[WC] Nb₂TaGe₆ (C222, #21) (remark: doubtful: it includes the strain energy of another functional's geometry): mixing enthalpy with respect to P6222 TaGe₂ and P6222 NbGe₂ = -1.411 meV per atom